First-principles data

Compound & Symmetry & Theory & Calculated band gap [eV] \\
\hline
In8 S2 Se5 Te1 & Pm & HSE06+D3 & 1.30 \\